When Sb_Te in InNaSeTe [Cc] (1-in-8 replacement) is calculated with PBEsol, the ΔE_sub is 1.48 eV.

We ran HSE06 on Pd substituting for Zn (6-fold site) in SrZn5 [P6/mmm] (1 in 30) (remark: doubtful: it includes the strain energy of another functional's geometry) and found that its ΔE_sub is -1.10 eV.

When As_Al (next to 4 Al and 8 Ni) in Al3Ni5 [Cmmm] (1-in-12 replacement) is calculated with r2SCAN, the ΔE_sub is 1.19 eV.

We ran PBEsol on Zn_Al (next to 9 Al and 3 Pt) in Al3Cu3Pt [R3m] (1-in-12 replacement) and found that its ΔE_sub is 0.34 eV.

When Pb_Ag (4-fold site) in Ag3Ba2PdSb4 [P-4m2] (1-in-12 replacement) is calculated with N12 (remark: doubtful: it includes the strain energy of another functional's geometry), the ΔE_sub is 0.88 eV.

We ran PET-OMat-S (machine-learned potential) on Cu substituting for Pt in VPt2Pd6 [Fmmm] (1 in 6) and found that its ΔE_sub is 0.02 eV.

We ran LDA on Cu_Al (next to 6 Al and 8 Ru) in Al3Ru2 [I4/mmm] (1-in-15 replacement) (remark: doubtful: it includes the strain energy of another functional's geometry) and found that its ΔE_sub is 2.15 eV.

When W_Si in Bi2O9Si3 [P63/m] (1-in-6 replacement) is calculated with r2SCAN, the ΔE_sub is 5.11 eV.

We ran PBEsol on a vanadium substitutional on silicon in K2NiF4-type Ca2O4Si (1-in-9 replacement) and found that its ΔE_sub is 1.41 eV.

We ran r2SCAN on Al_Cd in CdHg2MgTe4 [R3m] (1-in-4 replacement) (remark: doubtful) and found that its ΔE_sub is 0.77 eV.

When Si substituting for Ga (next to 1 P and 3 Sb) in InGa4P2Sb3 [Cm] (1 in 12) is calculated with MACE-MPA-0 (machine-learned potential), the ΔE_sub is 0.73 eV.

We ran HSE06 on Ge substituting for Al (9-fold site) in Ti6Rh7Al16 [Fm-3m] (1 in 16) and found that its ΔE_sub is -0.15 eV.

We ran PBEsol on Fe_Ir (next to 6 Al, 4 Ir, 2 Ru and 2 Ti) in Al4Ir3Ru3Ti2 [Imm2] (1-in-6 replacement) and found that its ΔE_sub is 1.28 eV.

We ran MS-B86bl on Br_I (site 1 of 2) in CsI6Rb2Y [R3] (1-in-18 replacement) (remark: doubtful: it includes the strain energy of another functional's geometry) and found that its ΔE_sub is -0.58 eV.

We ran r2SCAN on Nb_Sn in dolomite-type B2BaO6Sn (1-in-4 replacement) and found that its ΔE_sub is -2.35 eV.

When C_N (site 1 of 2) in N3Zr4 [P-1] (1-in-12 replacement) is calculated with SevenNet-l3i5 (machine-learned potential), the ΔE_sub is 1.66 eV.

We ran BEEF-vdW on I_Te (site 1 of 2) in As2Sc6SeTe3 [P-1] (1-in-9 replacement) (remark: doubtful: it includes the strain energy of another functional's geometry) and found that its ΔE_sub is 0.66 eV.

We ran HSE06 on La_W (14-fold site) in W [Pm-3n] (1-in-32 replacement) (remark: doubtful) and found that its ΔE_sub is 5.28 eV.

We ran LDA on Cu_Rh in Ga3Rh2Sr2 [C2/m] (1-in-8 replacement) (remark: doubtful: it includes the strain energy of another functional's geometry) and found that its ΔE_sub is 1.18 eV.

When Br_Cl (4-fold site) in BeCl3Rb [C2/m] (1-in-18 replacement) is calculated with r2SCAN, the ΔE_sub is 0.51 eV.

We ran SG4 on Cl_F (7-fold site) in Ag6F8Sr [R-3] (1-in-24 replacement) (remark: doubtful: it includes the strain energy of another functional's geometry) and found that its ΔE_sub is 0.96 eV.

When Si substituting for Al (4-fold site) in Ba4CaInAl5 [P-6m2] (1 in 20) is calculated with MACE-MPA-0 (machine-learned potential), the ΔE_sub is 0.04 eV.

When Br_S in PSZr [C2/m] (1-in-10 replacement) is calculated with LDA (remark: doubtful: it includes the strain energy of another functional's geometry), the ΔE_sub is 0.08 eV.

We ran r2SCAN on F_O in Cs2IrKO6 [Fm-3m] (1-in-24 replacement) (remark: doubtful: the cells may be in different spin or electronic states, so their differences needn't come from the stated change) and found that its ΔE_sub is -3.35 eV.